Computed values

We ran HISS on Sn$_4$Ge$_3$Si$_3$ (space group Cm, #8) (remark: doubtful: the average over energy may be far from the value at the Fermi level itself, and can even change the other way) and found that its D(E) averaged from about 0.4 eV below to about 0.4 eV above E$_F$ is 0.075 states/eV per atom.

When neutral $\mathrm{V_{Ba}}$ (8-fold site) in BiBa$_2$ (space group I4/mmm, #139) (30-atom cell) is calculated with r2SCAN meta-GGA, the average outward breathing displacement of the defect's nearest neighbours is -0.153 Å and the largest atomic shift in the host crystal is 0.455 Å.

We ran PBEsol+DMFT on ZnMnF$_4$ (space group Pnc2, #30) (remark: not the ground state) and found that its maximum dynamically screened moment of a d shell in the paramagnetic state is 4.922 Bohr magnetons and its maximum instantaneous local moment of a d shell is 4.929 Bohr magnetons.

We ran DFT (PBEsol) on the (100) face of SnPb$_3$Se$_4$ (space group I4/mmm, #139) (12.1 Å film) and found that its calculated E$_g$^dir is 0.618 eV.

When IrTiZr (space group C2/m, #12) is calculated with MS1, the D(E) averaged from about 0.4 eV below to about 0.4 eV above E$_F$ is 0.728 states/eV per atom.

When In substituting for Ge (4-fold site) in Sr2Pt4AlGe3 (space group P-4m2) (1 in 12) is calculated with DFT-LDA, the D(E) averaged from about 0.4 eV below to about 0.4 eV above E$_F$ is 0.537 states/eV per atom.

When a neutral Ta vacancy (site 1 of 3) in Ta3MoSi2C6 (space group P3m1) (48-atom cell, from the pure elements) is calculated with r2SCAN+rVV10 (remark: doubtful: it includes the strain energy of another functional's geometry), the formation energy is 4.38 eV.

When a neutral Ni vacancy (site 4 of 4) in MgZr3Ni8 (space group Cm) (36-atom cell, from the pure elements) is calculated with BEEF-vdW (remark: doubtful: it includes the strain energy of another functional's geometry), the formation energy is 2.05 eV.

When AuPt$_7$Cu (space group Imm2, #44) is calculated with PET-OMAD-S (machine-learned potential), the bulk modulus B$_0$ is 242 GPa.

We ran r2SCAN+SOC on the (100) face of PdLa$_3$ (space group Pnma, #62) (7.2 Å film) and found that its D(E) averaged from about 0.2 eV below to about 0.2 eV above E$_F$ is 1.227 states/eV per atom.

We ran DFT (PBEsol) on $\mathrm{Nb_{Hf}}$ in NiHfP (space group Pnma, #62) (1 in 8) and found that its substitution energy is 0.61 eV.

We ran PBEsol+SOC on the (110) face of SnIrMnTi (space group F$\bar{4}$3m, #216) (4.4 Å film) (remark: doubtful: it includes the strain energy of another functional's geometry) and found that its surface formation energy is 1.70 J/m^2.

When $\mathrm{Se_{Br}}$ in PtRb$_2$Br$_2$I$_4$ (space group I4/mmm, #139) (1 in 8) is calculated with r2SCAN+D3(BJ) (remark: doubtful: the cell's symmetry or starting geometry may have kept it from a lower structure), the calculated widest band gap in the vicinity of the Fermi level is 0.394 eV and the calculated E$_{LUMO}$ − E$_{HOMO}$ is 0.000 eV.

We ran r2SCAN meta-GGA on the (010) face of AlInPAs (space group Pmm2, #25) (10.2 Å film) and found that its surface formation energy is 0.79 J/m^2.

When $\mathrm{Cl_{Te}}$ (site 1 of 2) in Sc$_6$As$_2$Te$_3$Se (space group P$\bar{1}$, #2) (1 in 9) is calculated with r2SCAN meta-GGA, the cell length a is 3.973 Å, the cell length b is 8.084 Å, the c-axis lattice parameter is 9.011 Å, the average distance from the dopant site to its 6 nearest neighbors is 3.032 Å and the change in average atomic volume is -0.730 %.

When neutral $\mathrm{Cu_{i}}$ in Zn$_4$SSe$_3$ (space group P3m1, #156) (32-atom cell) is calculated with r2SCAN+D3(BJ)-ATM (remark: doubtful: the moment doesn't fit the electron count, so bands are partly filled on this k-mesh), the total magnetization of the cell is 0.667 Bohr magnetons and the largest local spin magnetic moment μ$_{spin}$ is 0.128 Bohr magnetons.

When $\mathrm{Al_{Mg}}$ (next to 6 Mg and 8 Zn) in Zn$_4$PtMg$_5$ (space group P4/mmm, #123) (1 in 20) is calculated with r2SCAN+SOC (remark: doubtful: it includes the strain energy of another functional's geometry), the substitution energy is 0.25 eV.

We ran PET-OMat-S (machine-learned potential) on a neutral Ag-on-La antisite (next to 4 Ag, 1 Al and 9 La) in La4AgAl (space group P4/mmm) (24-atom cell, from the pure elements) and found that its formation energy is -0.07 eV.

When the (111) face of OsRb$_2$F$_6$ (space group Fm$\bar{3}$m, #225) (14.9 Å film) is calculated with HSE06 hybrid DFT, the total magnetic moment per atom is 0.22 μB/atom.

When CdBaPBr (space group R3m, #160) is calculated with HSE06+D3(BJ), the calculated band-gap energy is 2.03 eV.

We ran r2SCAN meta-GGA on neutral $\mathrm{V_{Sc}}$ in Hf$_4$ScN$_4$ (space group I4/m, #87) (36-atom cell) and found that its D(E) averaged from about 0.4 eV below to about 0.4 eV above E$_F$ is 0.301 states/eV per atom.

When Co$_2$BaF$_6$ (space group P$\bar{3}$1m, #162) is calculated with DFT (PBEsol), the atomic volume is 15.3 Å3/atom.

When a neutral vacant Yb site (VYb) in Cd2YbSb2 (space group P-3m1) (30-atom cell) is calculated with MS-B86bl (remark: 4f levels left out), the calculated E$_{LUMO}$ − E$_{HOMO}$ is 0.000 eV.

We ran r2SCAN meta-GGA on $\mathrm{As_{S}}$ (site 1 of 3) in a sheet of Pt$_2$Hf$_2$S$_3$Se$_5$ (1 in 9) and found that its IP is 5.88 eV.